DFT results

With PBEsol + non-self-consistent spin-orbit coupling on rescaled r2SCAN geometries, we obtain for a free-standing 0.79 nm thick (100) film of platinum dialuminide (space group Fm-3m) (5 atomic layers, both faces Al-terminated, 300 K, current along [001]) (remark: not checked against measurements) a ballistic Landauer conductance per unit width at μ − EF = -0.2 eV of 6.96 G₀/nm, a ballistic Landauer conductance per unit width at μ − EF = -0.1 eV of 6.96 G₀/nm, a ballistic Landauer conductance per unit width at μ − EF = +0.1 eV of 7.00 G₀/nm and a ballistic Landauer conductance per unit width at μ − EF = +0.2 eV of 6.90 G₀/nm.
With DFT-r2SCAN, we obtain for a free-standing 0.67 nm thick (100) film of niobium phosphide (space group I41md) (4 atomic layers, with 2.6 F atoms/nm² adsorbed in an ordered layer on the top face, 300 K, current along [001]) (remark: not checked against measurements) a width-normalised Sharvin conductance GSh/W of 2.14 G₀/nm, a ballistic conductance per unit area of 0.248 ×10¹⁵ S/m², a bulk-normalized ballistic conductance per area of 9.80, a conductivity relative to bulk at the same constant relaxation time of 8.43 and a fraction of the adsorbate-free film's ballistic conductance along the same lattice direction of 0.898.
With PBEsol on rescaled r2SCAN geometries, we obtain for a free-standing 1.17 nm thick (001) film of tantalum arsenide (space group I41md) (8 atomic layers, unlike faces with the top one Ta-terminated, with 8.4 H atoms/nm² adsorbed in an ordered layer on the top face, 300 K, current along the more conductive in-plane <100> axis) (remark: not checked against measurements) a ballistic Landauer conductance per unit width at μ − EF = -0.2 eV of 8.01 G₀/nm, a ballistic Landauer conductance per unit width at μ − EF = -0.1 eV of 8.37 G₀/nm, a ballistic Landauer conductance per unit width at μ − EF = +0.1 eV of 5.42 G₀/nm and a ballistic Landauer conductance per unit width at μ − EF = +0.2 eV of 4.50 G₀/nm.
Calculations on a free-standing 2.95 nm thick (001) film of niobium arsenide (space group I41md) (20 atomic layers, unlike faces with the top one Nb-terminated, with 8.3 O atoms/nm² adsorbed in an ordered layer on the top face, 300 K, current along the more conductive in-plane <100> axis) with PBEsol + non-self-consistent spin-orbit coupling on rescaled r2SCAN geometries (remark: not checked against measurements) yield a width-normalised Sharvin conductance GSh/W of 6.69 G₀/nm, a ballistic conductance per unit area of 0.177 ×10¹⁵ S/m², a bulk-normalized ballistic conductance per area of 3.82 and a conductivity relative to bulk at the same constant relaxation time of 3.44.
Calculations on a free-standing 0.68 nm thick (111) film of platinum (space group Fm-3m) (3 atomic layers, with 7.5 O atoms/nm² adsorbed in an ordered layer on the top face, 300 K, current along [1-21]) with RPBE on rescaled PBEsol geometries (remark: not checked against measurements) yield a ballistic Landauer conductance per unit width at μ − EF = -0.2 eV of 10.4 G₀/nm, a ballistic Landauer conductance per unit width at μ − EF = -0.1 eV of 8.60 G₀/nm, a ballistic Landauer conductance per unit width at μ − EF = +0.1 eV of 9.54 G₀/nm and a ballistic Landauer conductance per unit width at μ − EF = +0.2 eV of 9.08 G₀/nm.
With DFT-r2SCAN, we obtain for a free-standing 1.32 nm thick (100) film of TaN (space group Fm-3m) (6 atomic layers, 300 K, current along [011]) (remark: not checked against measurements) a width-normalised Sharvin conductance GSh/W of 20.9 G₀/nm, a ballistic conductance per unit area of 1.23 ×10¹⁵ S/m², a bulk-normalized ballistic conductance per area of 0.745 and a conductivity relative to bulk at the same constant relaxation time of 0.603.
Calculations on a free-standing 1.85 nm thick (111) film of titanium aluminide (space group P4/mmm) (indices of the four-atom cell, 8 atomic layers, 300 K, current along [1-10]) with PBEsol on rescaled r2SCAN geometries (remark: not checked against measurements; a lower magnetic state may have been missed; functionals differ widely on its moments) yield a width-normalised Sharvin conductance GSh/W of 14.2 G₀/nm, a ballistic conductance per unit area of 0.599 ×10¹⁵ S/m², a bulk-normalized ballistic conductance per area of 0.676, a conductivity relative to bulk at the same constant relaxation time of 0.457 and a majority-spin fraction of the ballistic conductance of 46 %.
With RPBE on rescaled r2SCAN geometries, we obtain for a free-standing 0.73 nm thick (001) film of ZrSi2 (space group Cmcm) (4 atomic layers, 300 K, current along [100]) (remark: not checked against measurements) a ballistic Landauer conductance per unit width at μ − EF = -0.2 eV of 4.61 G₀/nm, a ballistic Landauer conductance per unit width at μ − EF = -0.1 eV of 4.53 G₀/nm, a ballistic Landauer conductance per unit width at μ − EF = +0.1 eV of 3.68 G₀/nm and a ballistic Landauer conductance per unit width at μ − EF = +0.2 eV of 3.66 G₀/nm.
Calculations on a free-standing 0.43 nm thick (111) film of AlIr (space group Pm-3m) (5 atomic layers, both faces Al-terminated, 300 K, current along [10-1]) with DFT-r2SCAN (remark: not checked against measurements) yield a width-normalised Sharvin conductance GSh/W of 3.57 G₀/nm, a ballistic conductance per unit area of 0.640 ×10¹⁵ S/m², a bulk-normalized ballistic conductance per area of 2.09 and a conductivity relative to bulk at the same constant relaxation time of 1.06.
Calculations on a free-standing 0.45 nm thick (100) film of TaC (space group Fm-3m) (2 atomic layers, 300 K, current along [011]) with PBEsol + non-self-consistent spin-orbit coupling on rescaled r2SCAN geometries (remark: not checked against measurements) yield a ballistic Landauer conductance per unit width at μ − EF = -0.2 eV of 5.66 G₀/nm, a ballistic Landauer conductance per unit width at μ − EF = -0.1 eV of 5.82 G₀/nm, a ballistic Landauer conductance per unit width at μ − EF = +0.1 eV of 6.42 G₀/nm and a ballistic Landauer conductance per unit width at μ − EF = +0.2 eV of 6.62 G₀/nm.
With PBEsol on rescaled r2SCAN geometries, we obtain for a free-standing 0.87 nm thick (110) film of Ru2Al3 (space group I4/mmm) (4 atomic layers, 300 K, current along [1-10]) (remark: not checked against measurements) a ballistic Landauer conductance per unit width at μ − EF = -0.2 eV of 7.76 G₀/nm, a ballistic Landauer conductance per unit width at μ − EF = -0.1 eV of 6.81 G₀/nm, a ballistic Landauer conductance per unit width at μ − EF = +0.1 eV of 5.46 G₀/nm and a ballistic Landauer conductance per unit width at μ − EF = +0.2 eV of 4.74 G₀/nm.
Calculations on a free-standing 3.95 nm thick (110) film of osmium monosilicide (space group Pm-3m) (19 atomic layers, 300 K, current along [001]) with PBEsol on rescaled r2SCAN geometries (remark: not checked against measurements) yield a width-normalised Sharvin conductance GSh/W of 24.8 G₀/nm, a ballistic conductance per unit area of 0.487 ×10¹⁵ S/m², a bulk-normalized ballistic conductance per area of 1.09 and a conductivity relative to bulk at the same constant relaxation time of 0.822.